Calculated properties

With PET-MAD-S 1.6 (machine-learned potential), we obtain for Sr3SSe2 (space group P-3m1) (under uniaxial strain of +1% in the [1-100] direction) a lowest optical phonon at the zone centre (negative if imaginary) of 77.67 cm⁻¹.

With r2SCAN meta-GGA, we obtain for CdTiBr6 (space group R-3) a lowest optical phonon at the zone centre (negative if imaginary) of 38.49 cm⁻¹, a mean electronic relative permittivity of 5.926 and a long-wavelength refractive index (mean over directions) of 2.434.